NbRh/β-Ga₂O₃ (010) metal-semiconductor junction by r2SCAN with HSE06 band edges (remark: this method failed its lab check) -> Schottky barrier height for electrons 0.22 eV, Schottky barrier height for holes 3.97 eV
N impurity on the Si site at the Al(001)/Si(001) interface, 1.69×10¹⁴ cm⁻² by DFT-r2SCAN (remark: another sort of site lies lower; the contact is strongly strained; a lone dopant may differ; an idealized interface; this method failed its lab check) -> interfacial segregation energy (Si bulk reference) -2.40 eV
W(110) on BaO(001) (rock salt structure) by r2SCAN+rVV10 with HSE06 band edges -> Schottky barrier height for electrons 0.55 eV
Pm-3m ScAl3(110) on I-42d AgAlTe2(101) by r2SCAN+rVV10 with HSE06 band edges (remark: this method failed a lab check: a barrier's change between two metals on one substrate) -> Schottky barrier height for electrons 0.84 eV, Schottky barrier height for holes 1.13 eV
α-FeSi₂/BeTe (110) metal-semiconductor junction by DFT-r2SCAN -> interfacial energy σ 2.00 J m⁻²
Co (0001) on C-ended tungsten carbide-structured WC (0001) by r2SCAN+rVV10 (remark: this method failed its lab check) -> interface separation energy 6.01 J m⁻², work of adhesion (capped at twice the metal surface energy) 5.10 J m⁻², θ_c 0 °
W (110) on HfO₂ (110) (polar orthorhombic hafnia type) by r2SCAN+rVV10 -> interface distance d_int 2.05 angstrom
amorphous Hf₀.₉La₀.₁O₁.₉₅/Si by r2SCAN with hybrid band edges (remark: a learned potential made the glass; this method failed its lab check) -> electron barrier height 1.667 eV, hole barrier height 3.292 eV
crystalline W₃VN₄ gate on amorphous HfO₂, with 2 O/nm² at the interface by DFT-r2SCAN (remark: a learned potential made the glass; this method failed its lab check) -> metal gate effective work function 4.315 eV
PbS (110) on ScTaO₄ (110) by r2SCAN+rVV10 -> work of separation per unit area 0.55 J m⁻², smallest cross-interface atomic separation 2.38 angstrom, interfacial dipole shift -0.11 eV
YF₃ (010)/ZnTe (110) by r2SCAN+rVV10 with HSE06 band edges -> VBM of YF₃ relative to ZnTe -5.51 eV, CBM of YF₃ relative to ZnTe 2.77 eV
Os (0001) on B-ended aluminium diboride-structured ScB₂ (0001) by r2SCAN+rVV10 -> interface separation energy 5.72 J m⁻², work of adhesion (capped at twice the metal surface energy) 5.72 J m⁻², θ_c 55 °, interface distance d_int 1.81 angstrom